According to RPBE//r2SCAN+rVV10, the reaction OH(surface) + HF(g) → F(surface) + H2O(g) on α-cristobalite SiO2(101) hydroxylated with 4.9 single silanols per nm², with F in place of 4.9 OH per nm² (cell area 1.63 nm²) (remark: not checked against measurements) has a mean ΔE_rxn from zero up to this coverage of -0.40 eV and a coverage-averaged reaction energy, 3.7 nm⁻² → this coverage of -0.36 eV.